Simulation summary

We ran r²SCAN on the (010) surface of CsBeAsO4 (space group Pna21) (ending in O over Cs, O and Be) and found that its filled surface-state level above Ev is 0.17 eV, its lowest empty surface level below the bottom of the conduction band is 0.10 eV and its direction-averaged surface stress (tensile positive) is 0.2 N/m. When beta-Mo2BaTeO9(001) surface (O termination above Te) is calculated with r²SCAN, the filled surface-state level above Ev is 0.10 eV and the direction-averaged surface stress (tensile positive) is 0.5 N/m. We ran r²SCAN+U on the (100) surface of Ga2CrMoO6 (space group C2/c) (ending in Ga over O) and found that its filled surface-state level above Ev is 0.80 eV and its direction-averaged surface stress (tensile positive) is -1.5 N/m. We ran r²SCAN on the (100) surface of Na3POS3 (space group Cmc21) (ending in Na over S) and found that its filled surface-state level above Ev is 0.19 eV and its direction-averaged surface stress (tensile positive) is 0.2 N/m. We ran r²SCAN on Al2MgSiN4(102) surface (space group I-42m) (2 N termination above MgAl2Si) and found that its filled surface-state level above Ev is 0.84 eV, its lowest empty surface level below the bottom of the conduction band is 0.23 eV and its direction-averaged surface stress (tensile positive) is -0.8 N/m. We ran r²SCAN on Al2GeS(110) surface (space group I-42d) (Al2GeS termination above Al2GeS) and found that its filled surface-state level above Ev is 0.11 eV, its lowest empty surface level below the bottom of the conduction band is 0.42 eV and its direction-averaged surface stress (tensile positive) is 0.8 N/m. When the (01-12) surface plane of lithium hexafluorotantalate (LiTaF6) (space group R-3) (F termination above 2 F) is calculated with r²SCAN, the filled surface-state level above Ev is 0.18 eV and the direction-averaged surface stress (tensile positive) is 0.1 N/m. When the (31-1) surface plane of vendidaite (Al2(SO4)(OH)3Cl·6H2O) (H (out of O2H3) termination above 2 H, a half-occupied layer of O, H, O2H2 (out of O2H3) and OH) is calculated with r²SCAN+rVV10, the filled surface-state level above Ev is 1.54 eV and the direction-averaged surface stress (tensile positive) is 0.5 N/m. When MoCaSr2O6(100) surface (space group Pmmn) (a half-occupied layer of O termination above O, Sr2CaMoO2, O and 2 O) is calculated with r²SCAN, the filled surface-state level above Ev is 0.52 eV and the direction-averaged surface stress (tensile positive) is 2.0 N/m. We ran r²SCAN on Na6(PO4)2·H2O(101) surface (space group C2/c) (NaO termination above Na) and found that its filled surface-state level above Ev is 0.64 eV, its lowest empty surface level below the bottom of the conduction band is 0.38 eV and its direction-averaged surface stress (tensile positive) is 0.6 N/m. When the (001) surface plane of pseudolyonsite (copper(II) orthovanadate) (O (out of VO) termination above O, V (out of VO) and Cu) is calculated with r²SCAN, the filled surface-state level above Ev is 0.21 eV, the lowest empty surface level below the bottom of the conduction band is 0.43 eV and the direction-averaged surface stress (tensile positive) is -0.5 N/m. When the (100) surface of ZnAl4O7 (space group C2/c) (ending in half a plane of ZnO over AlO2) is calculated with r²SCAN, the filled surface-state level above Ev is 0.90 eV, the lowest empty surface level below the bottom of the conduction band is 0.34 eV and the direction-averaged surface stress (tensile positive) is -2.0 N/m.